First-principles data

C4H11NO6P2 (P-1, No. 2) by r2SCAN+rVV10 -> electric field gradient V_zz at N 3.33 ×10²¹ V/m², N quadrupolar asymmetry parameter η_Q 0.77, absolute value of eQV_zz/h at the nitrogen nucleus 1.65 MHz, highest nuclear quadrupole resonance frequency of nitrogen 1.55 MHz
ordered Ti2CSe0.5S0.5 (P-6m2, No. 187) by DFT-r2SCAN -> electric field gradient V_zz at C 0.33 ×10²¹ V/m², C quadrupolar asymmetry parameter η_Q 0.00, electric field gradient V_zz at Se 5.82 ×10²¹ V/m², Se quadrupolar asymmetry parameter η_Q 0.00, electric field gradient V_zz at S 1.93 ×10²¹ V/m², S quadrupolar asymmetry parameter η_Q 0.00